## fifth transition state in the aqueous cleavage of the Si-O bond of SiF3-OAl(OH)2(H2O) (a cluster model of a silicate of Al) by HF, 3 further explicit waters, etchant at 1 mol/L, associative path; at this point: Si-O breaks
ωB97M-V/SMD//B3LYP-D4 results
Si–O(leaving group) Wiberg bond index: 0.07
intrinsic atomic orbital partial charge on the central silicon atom: 2.03 e
IAO charge on the leaving O: -0.98 e